Computed values

the monoclinic GaIn₃Sc₂N₆ (100) surface in C2/m (film thickness 4.8 Å) was studied in EV93, where its computed VBM–CBM gap equals 0.0 eV. the rutile hafnium dioxide (001) surface (film thickness 8.0 Å) was studied in r2SCAN meta-GGA, where its computed VBM–CBM gap equals 3.8 eV. When bulk HfO2 (monoclinic, P21/c) is measured, the band gap is 5.7 eV. Within HISS, the monoclinic AgPdSr₂ (010) surface in P2₁/m (film thickness 4.6 Å) is found to have a computed VBM–CBM gap of 0.0 eV. The (010) surface of LaPdAuSn2 in P21/m (6.9 Å film) was studied in HSE06 hybrid DFT, where its computed VBM–CBM gap equals 0.0 eV. Ti2CSb in P63/mmc was studied in HSE06 hybrid DFT, where its computed VBM–CBM gap equals 0.0 eV. Within HISS, rhombohedral Sn₃CdSe₄ in R-3m is found to have a computed VBM–CBM gap of 0.3 eV. Within DFT (PBEsol), the rhombohedral AgIr₃Sc₄ (11-20) surface in R-3m (film thickness 4.6 Å) is found to have a computed VBM–CBM gap of 0.0 eV. hexagonal Hg₂Ca in P6/mmm was studied in TASK, where its computed VBM–CBM gap equals 0.0 eV. Within DFT (PBEsol), the (110) surface of Ta2NbRu3 in P4/mmm (4.3 Å film) is found to have a computed VBM–CBM gap of 0.0 eV. Within DFT (PBEsol), monoclinic SnAuAg₃ in Cm is found to have a computed VBM–CBM gap of 0.0 eV. Within HSE06 hybrid DFT, the (010) surface of NbW3Mo in Fmm2 (4.5 Å film) is found to have a computed VBM–CBM gap of 0.0 eV. Within HSE12s, the hexagonal GaCuNb₄C₂ (11-20) surface in P-6m2 (film thickness 7.8 Å) is found to have a computed VBM–CBM gap of 0.0 eV.